Simulation summary

NiIn3O6 (P-1) / r2SCAN+U / largest atomic magnetic moment: 1.60 Bohr magnetons / saturation magnetic polarisation J_s: 0.00 T / ferromagnetic stabilization energy relative to the lowest competing magnetic order: -13 meV per magnetic atom
Fe4Os (Fmmm) / r²SCAN / largest atomic magnetic moment: 2.88 Bohr magnetons / saturation magnetic polarisation J_s: 0.00 T / modulus of the electron spin polarization P(E_F): 0.00 % / ferromagnetic stabilization energy relative to the lowest competing magnetic order: -9 meV per magnetic atom
MgOs2O6 (C2/m) / r²SCAN / largest atomic magnetic moment: 0.49 Bohr magnetons / saturation magnetic polarisation J_s: 0.00 T
CuNi2PtO5 (Cmmm) / r2SCAN+U (remark: the magnetic order is undecided) / largest atomic magnetic moment: 1.67 Bohr magnetons / saturation magnetic polarisation J_s: 0.00 T / modulus of the electron spin polarization P(E_F): 34 %